Q: What does r2SCAN+rVV10 give for the band of the rock of CH2 bonded to C and Ru (mixed with the twist of CH2 bonded to C and Ru; rock of CH3 bonded to C; the highest in wavenumber of 3 such; one mode per cell) at the reacting site after the step Ru(dmbd)(CO)3 → Ru(dmbd)(CO)2* + CO (dmbd = 2,3-dimethylbutadiene) on hydroxylated (0001) surface of α-Al2O3 at a bridging OH coverage of 15.3 nm⁻² (slab model with a cell area of 1.4 nm²) (remark: the product may have lower forms)?
A: The share of the named motion in the band is 24 %.

Task: estimate the r2SCAN+rVV10 result for the band of the skeletal bend at N bonded to two C and Hf (mixed with the skeletal bend at Hf bonded to three N and Si; the 2nd highest in wavenumber of 3 such; one mode per cell) at the reacting site after the step Si-H* + Hf(NEt2)4 → Si-Hf(NEt2)3* + HNEt2 on Si(100)-(2×1)-H phase with all dimers doubly occupied as H–Si–Si–H (slab model with a cell area of 1.2 nm²) (remark: the product may have lower forms).
Answer: share of the named motion in the band 41 %